First-principles data

rVV10+SOC predicts that HI2La (P63/mmc) has a computed lowest direct bandgap of 2.659 eV.